{"compound": "freestanding (110)-oriented monoclinic Hf₀.₅Zr₀.₅O₂ (P21/c) thin film with a thickness of 8 cation layers", "system": "layered Hf/Zr ordering, 3 adsorbed H₂O per face, 38 Å² surface cell", "method": "r2SCAN+rVV10", "remark": "not checked against measurements", "surface stress f along the 5.27 Å cell axis (f > 0 for tension) [N/m]": 0.81, "transverse surface stress (90° to the 5.27 Å cell axis, tensile > 0) [N/m]": 0.26, "magnitude of the surface shear stress along the 5.27 Å cell edge [N/m]": 0.43}
{"compound": "the aqueous cleavage of the Si-O bond of Si(OSiH3)3-OH (a cluster model of SiO2) by HF2⁻", "system": "3 further explicit waters, etchant at 1 mol/L, associative path", "method": "ωB97M-V/C-PCM//B3LYP-D4", "remark": "this method missed its lab check", "ΔG(separated reactants → reactant complex) at 25 °C [kJ mol⁻¹]": 27.2, "ΔG(separated reactants → TS1) for Si-F formation with 2 H transfers at 25 °C [kJ mol⁻¹]": 49.4, "ΔG of the first intermediate (adduct) vs. separated reactants at 25 °C [kJ mol⁻¹]": 35.5, "ΔG‡ of TS2 (2 H transfers) measured from the separated reactants at 25 °C [kJ mol⁻¹]": 48.7, "free energy of intermediate 2 (an adduct) with respect to the isolated reactants at 25 °C [kJ mol⁻¹]": 34.6, "free energy of the third transition state (Si-O bond breaking) with respect to the isolated reactants at 25 °C [kJ mol⁻¹]": 52.3}
{"compound": "NbP", "space_group": "I4₁md", "system": "freestanding 0.44 nm (112) film, 4-atomic-layer slab, asymmetrically terminated, topmost layer Nb", "method": "PBEsol + non-self-consistent spin-orbit coupling on rescaled r2SCAN geometries", "g(EF), electronic density of states per atom at the Fermi level [states/(eV atom)]": 0.138}
{"compound": "oxidative attack of HO₂⁻ on the Si–Si bond of the Si(SiH₃)₂(OH)–SiH₃ cluster model of Si in water", "system": "4 additional explicit water molecules, 1 M etchant, stepwise oxidation", "method": "ωB97M-V/SMD//B3LYP-D4", "remark": "this method missed its lab check", "ΔG(separated reactants → reactant complex) at 25 °C [kJ mol⁻¹]": -14.0, "ΔG_TS1 relative to the sum of the isolated reactants (Si–O bond making, T = 25 °C) [kJ mol⁻¹]": 19.2, "ΔG(separated reactants → intermediate adduct) at 25 °C [kJ mol⁻¹]": -3.4, "Gibbs free energy of TS2 (Si–O formation, Si–Si and O–O cleavage, H transfer) relative to the separated reactants at 25 °C [kJ mol⁻¹]": 20.8, "Gibbs energy ΔG of the post-reactive complex relative to the reactants at infinite separation (25 °C) [kJ mol⁻¹]": -533.7}
{"compound": "near-interface N dangling bond with mixed back bonds (two Si, one Ga) for Si₃N₄ on polar-oriented Al₀.₂₅Ga₀.₇₅N", "system": "1.1 Å into the amorphous Si3N4 from interface 1, the metal face, (0001), of Al0.25Ga0.75N against Si3N4, total charge 0, reaction: N-H + H′2 → N-H′ + HH′", "method": "HISS", "remark": "one path at one site in one model; an end point may not be fully relaxed; more than one step, with one saddle converged; not checked against measurements", "ETS − [E(neutral passivated site) + E(H₂, gas)] [eV]": 3.84}
{"compound": "the gas-phase dissociative electron attachment e⁻ + SnH2(OMe) → SnH2 + OCH3⁻", "method": "B2GP-PLYP-D3(BJ)//ωB97X-D3(BJ)", "remark": "not checked against measurements", "minimum energy thermochemically required for the reaction at 0 K [eV]": 0.69}
{"compound": "monoclinic (P21/c) phase of HfO₂ doped with Zr at 75% of cation sites in a planar arrangement filling adjacent cation layers in sequence, perpendicular to the polar phase's c axis", "system": "no applied stress or strain, modeled with a Zr₂₄Hf₈O₆₄ cell", "method": "r2SCAN+rVV10", "mean Born dynamical charge of Zr [e]": 5.27, "mean Born dynamical charge of Hf [e]": 5.23, "mean Born dynamical charge of O [e]": -2.63}
{"compound": "gaseous Ga(tfac)", "system": "tfac: trifluoroacetylacetonato", "method": "PBE0-D3(BJ)", "permanent electric dipole moment [D]": 3.24, "highest occupied molecular orbital (HOMO) energy [eV]": -7.09, "calculated HOMO-LUMO separation [eV]": 4.91, "E_ZPE [kJ mol⁻¹]": 234.4, "S° at T = 298 K [J/(mol K)]": 447, "harmonic wavenumber of the strongest infrared band [cm-1]": 1675}
{"compound": "wurtzite ZnO", "system": "tantalum-on-zinc substitution (Ta_Zn), defect charge +3, conc. 1E20 cm-3, w/o free-carrier scattering, directional avg.", "method": "r2SCAN + T-matrix and Boltzmann transport", "remark": "this method missed its lab check on dopants that give free carriers; the defect's scattering is probably a little low", "phonon thermal conductivity degradation (T = 300 K) [%]": 60, "Δ(1/κ) at 300 K [m K/kW]": 31}
{"compound": "reaction Nb(N(CH3)2)2* → Nb(CH3NCH2)(N(CH3)2)* + H* on Si-terminated NbSi2(10-12)", "method": "RPBE//rev-vdW-DF2", "barrier height from the adsorbed reactant to the transition state [eV]": 1.16}
{"compound": "EtSH adsorbed on fluorinated bixbyite Y2O3(111), with 3.1 bridging F per nm²", "system": "coverage 0.52 per nm², intact", "method": "r2SCAN+rVV10", "remark": "at best metastable, as a reacted form is lower in r2SCAN+rVV10", "d_min(S_ads-Y_surf) [Å]": 3.05}
{"compound": "pristine Co(0001)", "system": "surface Co atom (bonded to 9 Co, and to B of the adsorbate; 0.1 Å above the adsorbate-free surface's top heavy atom; one of 2 alike) beside reacted B2H6 (split into B2H5 (on Co) and H (on Co)), at a coverage of 1.19/nm²", "method": "r2SCAN+rVV10", "remark": "other products may be lower", "minimum Co–Co bond length [Å]": 2.45, "upper end of the Co–Co bond-length range [Å]": 2.51, "Co(surface)-B(adsorbate) bond distance [Å]": 2.33}